a Ga vacancy with added 3 H near the interface of Al2O3 on GaN(0001) (3.4 Å into the GaN from interface 1, the Ga face, (0001), of GaN against Al2O3) was studied in r2SCAN meta-GGA (remark: one site in one model; includes a wider rearrangement of the stack; not checked against measurements), where its E$_B$ (positive = exothermic binding) from 3 atomic H, same charge 0 on both sides of the reaction equals 14.10 eV and its E$_b$ relative to 3 isolated H atoms (E$_b$ > 0 if bound), E$_F$ at the conduction band minimum of GaN equals 10.59 eV.